Calculated properties

PET-OMat-S (machine-learned potential) gives MnRu3 [Pmmn] an E_f of -0.01 eV atom⁻¹. DFT-PBEsol predicts that Pd2NiAu3Sn6 [C2/m] has an E_f of -0.35 eV atom⁻¹. PET-MAD-S 1.6 (machine-learned potential) gives ZrPd2Cu [I4/mmm] an E_f of -0.63 eV atom⁻¹. DFT-PBEsol gives W6Ag [R-3] an E_f of 0.27 eV atom⁻¹. DFT-r2SCAN gives YLu3S3O4 [Amm2] an E_f of -3.14 eV atom⁻¹. DFT-r2SCAN gives HfTiV2N4 [R3m] an E_f of -1.49 eV atom⁻¹. DFT-PBEsol gives TiWO5 [Cm] an E_f of -2.51 eV atom⁻¹. SOGGA predicts that Sc4PSeS2 [Imma] (remark: doubtful: it includes the strain energy of another functional's geometry) has an E_f of -1.79 eV atom⁻¹.